DFT results

SrNbNO<sub>2</sub> (space group P4mm), +3% [100]/[001] shear strain by r²SCAN -> energy relative to the unstrained cell 2.756 meV/atom, shear stress 2.095 GPa
cubic lithium antimonide, +1.2% [110]/[001] shear strain by r2SCAN+D3(BJ) -> energy relative to the unstrained cell 0.424 meV/atom, shear stress 0.669 GPa
tetra-auricupride (AuCu), uniaxial strain ε = -2.4% along [001] by PET-OMat-S (machine-learned potential) -> energy relative to the unstrained cell 0.477 meV/atom, uniaxial stress, positive in tension -0.390 GPa
GeSi<sub>7</sub> (space group Pmm2), uniaxial strain ε = +2% along [001] by GAM -> energy relative to the unstrained cell 3.087 meV/atom, uniaxial stress, positive in tension 2.701 GPa
CoBi2O6 (space group P-31m), +1.6% uniaxial strain along [0001] by SevenNet-l3i5 (machine-learned potential) -> energy relative to the unstrained cell 0.790 meV/atom, uniaxial stress, positive in tension 1.167 GPa
double perovskite NaLa<sub>2</sub>TaO<sub>6</sub>, under biaxial strain of -2.4% in the (010) plane, other dimensions fixed by SG4 -> energy relative to the unstrained cell 13.26 meV/atom, mean in-plane stress, positive in tension -6.510 GPa
CsScS<sub>2</sub> (space group P6<sub>3</sub>/mmc), uniaxial strain ε = -3% along [1-100] by MACE-MPA-0+D3(BJ) (machine-learned potential) -> energy relative to the unstrained cell 5.225 meV/atom, uniaxial stress, positive in tension -2.181 GPa
Mg<sub>6</sub>GeO<sub>8</sub> (space group Fm-3m), under biaxial strain of -4.5% in the (001) plane, other dimensions fixed by r²SCAN -> energy relative to the unstrained cell 55.35 meV/atom, mean in-plane stress, positive in tension -22.28 GPa
Cs<sub>2</sub>Cd<sub>2</sub>SnTe<sub>4</sub> (space group C2/m), uniaxial strain ε = -2% along [100] by MACE-MPA-0 (machine-learned potential) -> energy relative to the unstrained cell 1.493 meV/atom, uniaxial stress, positive in tension -0.606 GPa
Al4NAs3 (space group Amm2), +2% biaxial strain in the (010) plane by PET-OMAD-S (machine-learned potential) -> energy relative to the unstrained cell 7.119 meV/atom, mean in-plane stress, positive in tension 2.927 GPa
Mg<sub>2</sub>ZnO<sub>3</sub> (space group P-6m2), +1% equibiaxial strain in (0001) by PET-OMAD-S (machine-learned potential) -> energy relative to the unstrained cell 1.617 meV/atom, mean in-plane stress, positive in tension 2.265 GPa
D019 WCo<sub>3</sub> (space group P6<sub>3</sub>/mmc), +1.5% equibiaxial strain in (10-10) by HSE (remark: doubtful) -> energy relative to the unstrained cell 3.865 meV/atom, mean in-plane stress, positive in tension -0.484 GPa
Ga<sub>4</sub>P<sub>2</sub>AsSb (space group P3m1), uniaxial strain ε = +1% along [1-100] by r²SCAN -> energy relative to the unstrained cell 0.686 meV/atom, uniaxial stress, positive in tension 1.087 GPa
Cs2PtCl2Br2 (space group Pmm2), -2% biaxial strain in the (001) plane by rev-vdW-DF2 -> energy relative to the unstrained cell 2.593 meV/atom, mean in-plane stress, positive in tension -0.548 GPa
Mg<sub>2</sub>CdZnSe<sub>4</sub> (space group Cm), +1.6% equibiaxial strain in (001) by MACE-MPA-0 (machine-learned potential) -> energy relative to the unstrained cell 2.795 meV/atom, mean in-plane stress, positive in tension 1.020 GPa
Tl2VF6 (space group Fm-3m), +1.6% uniaxial strain along [111], other dimensions held by MACE-MPA-0 (machine-learned potential) -> energy relative to the unstrained cell 0.523 meV/atom, uniaxial stress, positive in tension 0.494 GPa
Zr3S2Se4 (space group P-3m1), -2% biaxial strain in the (0001) plane by r2SCAN+rVV10 -> energy relative to the unstrained cell 9.592 meV/atom, mean in-plane stress, positive in tension -3.218 GPa
tantalum phosphide (TaP) (space group I4<sub>1</sub>md), uniaxial strain ε = -2.4% along [001] by vdW-DF2 -> energy relative to the unstrained cell 5.876 meV/atom, uniaxial stress, positive in tension -4.658 GPa
chalcopyrite lithium indium telluride (space group I-42d), +0.8% equibiaxial strain in (110) by r²SCAN -> energy relative to the unstrained cell 0.653 meV/atom, mean in-plane stress, positive in tension 0.386 GPa
HfTiN2O (space group I4mm), +0.8% biaxial strain in the (110) plane by r²SCAN -> energy relative to the unstrained cell 2.379 meV/atom, mean in-plane stress, positive in tension 3.016 GPa
Tl2CdZnF6 (space group P4/mmm), +2.4% biaxial strain in the (001) plane by SevenNet-0 (machine-learned potential) -> energy relative to the unstrained cell 5.843 meV/atom, mean in-plane stress, positive in tension 2.263 GPa
SrPdH<sub>6</sub> (space group R-3m), -2.25% strain along the [0001] axis, no transverse cell relaxation by OFR2 -> energy relative to the unstrained cell 1.255 meV/atom, uniaxial stress, positive in tension -1.521 GPa
Ca5B3O9F (space group Cm), +1.5% uniaxial strain along [010], other dimensions held by r²SCAN -> energy relative to the unstrained cell 1.414 meV/atom, uniaxial stress, positive in tension 2.375 GPa
cesium bismuth bromide (Cs<sub>3</sub>Bi<sub>2</sub>Br<sub>9</sub>) (space group P-3m1), +3% equibiaxial strain in (0001) by PET-OMat-S (machine-learned potential) -> energy relative to the unstrained cell 3.459 meV/atom, mean in-plane stress, positive in tension 0.389 GPa